Calculated properties

Formula, Symmetry, Theory, Remark, ΔH_mix relative to LiSrBi (P4/nmm) and LiSrSb (P4/nmm) [meV/atom]
tetragonal Bi3Sr4Li4Sb, "I4mm, #107", r²SCAN+rVV10, doubtful: it includes the strain energy of another functional's geometry, 1.291